Simulation summary

crystal  space group  system  functional  remark  Eb,n (classical, CC diagram, q = -1 before capture) [eV]  nonradiative electron capture barrier in the Marcus approximation, charge state -1 before capture [eV]
monoclinic hafnium oxide  P21/c, No. 14  Sc(Hf)–Cu(i), total spin moment of 1 μB in the -1 charge state and 0 μB in the -2 charge state  r²SCAN  one charge is never the lowest (negative U); such barriers missed their lab check, and real ones can be far lower  0.03  0.03